Calculations on a single H substituting for one O in amorphous In–Sn oxide of composition In:Sn = 9:1 (+1 charge state, H–In bond lengths 1.83 Å and 1.91 Å, shortest H···O distance 2.61 Å) with DFT (r2SCAN) (remark: a learned potential made the glass; this method's wavenumbers just missed their lab check) yield a largest harmonic wavenumber of the hydrogen vibrations of 1660 1/cm and a Bader charge on H of -0.45 e. With DFT (r2SCAN), we obtain for one H trapped in an O vacancy in amorphous SnO₂ (-1 charge state, H–Sn bond lengths 1.81 Å and 2.20 Å, shortest H···O distance 2.57 Å) (remark: a learned potential made the glass; this method's wavenumbers just missed their lab check) a largest harmonic wavenumber of the hydrogen vibrations of 1444 1/cm and a Bader charge on H of -0.45 e. Calculations on hydrogen interstitial defect in a-In-Sn-O, In/Sn = 1/1 (-1 charge state, H–In bond lengths 1.77 Å and 2.10 Å, shortest H···O distance 2.50 Å) with DFT (r2SCAN) (remark: a learned potential made the glass; this method's wavenumbers just missed their lab check) yield a largest harmonic wavenumber of the hydrogen vibrations of 1551 1/cm and a Bader charge on H of -0.39 e. With DFT (r2SCAN), we obtain for interstitial hydrogen in amorphous indium gallium zinc oxide (In:Ga:Zn = 1:1:2) (q = -1, d(H–Zn) = 1.61 Å, d(H–Ga) = 1.76 Å, d_min(H···O) = 2.36 Å) (remark: a learned potential made the glass; this method's wavenumbers just missed their lab check) a largest harmonic wavenumber of the hydrogen vibrations of 1801 1/cm and a Bader charge on H of -0.46 e. Calculations on hydrogen interstitial defect in a-In-Ti-O, In/Ti = 5/1 (-1 charge state, H–In bond lengths 1.82 Å and 1.92 Å, shortest H···O distance 2.35 Å) with DFT (r2SCAN) (remark: a learned potential made the glass; this method's wavenumbers just missed their lab check) yield a largest harmonic wavenumber of the hydrogen vibrations of 1614 1/cm and a Bader charge on H of -0.41 e. With DFT (r2SCAN), we obtain for hydrogen interstitial defect in a-In-Mg-O, In/Mg = 5/1 (defect charge -1, three In–H bonds of 1.81, 2.11 and 2.22 Å, nearest O at 2.46 Å from H) (remark: a learned potential made the glass; this method's wavenumbers just missed their lab check) a largest harmonic wavenumber of the hydrogen vibrations of 1505 1/cm and a Bader charge on H of -0.44 e. With DFT (r2SCAN), we obtain for an O vacancy occupied by a single H atom in amorphous In-Al-Zn-O (In:Al:Zn = 3:1:2) (-1 charge state, H–Al bond lengths 1.65 Å and 1.67 Å, shortest H···O distance 2.65 Å) (remark: a learned potential made the glass; this method's wavenumbers just missed their lab check) a largest harmonic wavenumber of the hydrogen vibrations of 1939 1/cm and a Bader charge on H of -0.83 e. Calculations on interstitial H in amorphous In-W oxide (In:W = 5:1) (charge -1, with H bonded to In at 1.82 Å, In at 1.97 Å, and 2.57 Å from the nearest O) with DFT (r2SCAN) (remark: a learned potential made the glass; this method's wavenumbers just missed their lab check) yield a largest harmonic wavenumber of the hydrogen vibrations of 1535 1/cm and a Bader charge on H of -0.40 e. With DFT (r2SCAN), we obtain for interstitial H in amorphous In-Ga-Mg oxide (In:Ga:Mg = 1:1:1) (charge -1, with H bonded to In at 1.83 Å, In at 2.10 Å, and 2.62 Å from the nearest O) (remark: a learned potential made the glass; this method's wavenumbers just missed their lab check) a largest harmonic wavenumber of the hydrogen vibrations of 1511 1/cm and a Bader charge on H of -0.46 e. With DFT (r2SCAN), we obtain for an O vacancy occupied by a single H atom in amorphous In-Sn-Zn-O (In:Sn:Zn = 1:1:1) (q = +1, H–Sn = 1.73 Å, nearest O at 2.60 Å from H) (remark: a learned potential made the glass; this method's wavenumbers just missed their lab check) a largest harmonic wavenumber of the hydrogen vibrations of 1773 1/cm and a Bader charge on H of -0.37 e. Calculations on interstitial hydrogen in amorphous indium tin zinc oxide (In:Sn:Zn = 4:1:1) (q = -1, d(H–Sn) = 1.73 Å, d(H–Zn) = 1.73 Å, d_min(H···O) = 2.26 Å) with DFT (r2SCAN) (remark: a learned potential made the glass; this method's wavenumbers just missed their lab check) yield a largest harmonic wavenumber of the hydrogen vibrations of 1919 1/cm and a Bader charge on H of -0.38 e. Calculations on hydrogen interstitial defect in a-In-Hf-O, In/Hf = 5/1 (-1 charge state, H–In bond lengths 1.81 Å and 1.82 Å, shortest H···O distance 2.37 Å) with DFT (r2SCAN) (remark: a learned potential made the glass; this method's wavenumbers just missed their lab check) yield a largest harmonic wavenumber of the hydrogen vibrations of 1934 1/cm and a Bader charge on H of -0.45 e.